Calculated properties

compound & space group & theory & remark & result \\
\hline
Y3BeCrS7 & P63 & r²SCAN and HSE06 & signs depend on the cell's orientation & piezoelectric strain coefficient d14 -0.5 pC/N; piezoelectric strain coefficient d15 5.2 pC/N; piezoelectric strain coefficient d31 1.1 pC/N; piezoelectric strain coefficient d33 -6.8 pC/N \\
Fe₃Ga₄ & C2/m & r²SCAN & - & averaged Fe self-IFC 153 N/m; averaged Ga self-IFC 114 N/m \\